Computed values

Q: What does LDA give for rutile TiO₂ with 2 Al_Ti and 1 V_O per 8-f.u. cell (lowest arrangement found, (110) film strained 50% of the way to the lattice of SnO2, space group Cm, the ideal rutile cell's axes a ≤ b, single domain at 0 K and fixed strain) (remark: the same calculation in r2SCAN+rVV10 missed its lab check; functionals disagree on whether it's polar; the field probably drives it into or near another form; the cell is polar, so this may be a frozen ferroelectric's response; r2SCAN+rVV10 missed a lab check of how strain shifts anatase's soft mode; undoped rutile TiO2 comes out much too soft)?
A: The P_ind normal to the film (E = 1 MV/cm, softer sense) is 13.92 μC cm⁻² and the ESD (1 MV/cm, field normal to film, softer sense) is 7.35 J/cm³.

Task: estimate the RPBE on r2SCAN geometries result for Fe on Al's site at the antiphase boundary on (110) in RhAl (space group Pm-3m) (with a shift of 1/2[1-11], after sliding sideways from the ideal structure) (remark: not checked against measurements).
Answer: ΔE_seg (site adjacent to the fault plane, nearest position, negative = segregation favored) 0.086 eV